Computed values

Ti7Mo6 in R-3m by SevenNet-l3i5 (machine-learned potential) -> elastic constant C44 20.17 GPa, Poisson's ratio (Hill average) 0.420, longitudinal speed of sound in a polycrystal 5.505 km/s, transverse speed of sound in a polycrystal 2.047 km/s, elastic Debye temperature 269.1 K
tetragonal Ga2SbBi in P-4m2 by DFT (PBEsol) -> elastic constant C44 30.90 GPa, Poisson's ratio (Hill average) 0.275, longitudinal speed of sound in a polycrystal 3.494 km/s, transverse speed of sound in a polycrystal 1.946 km/s, elastic Debye temperature 207.4 K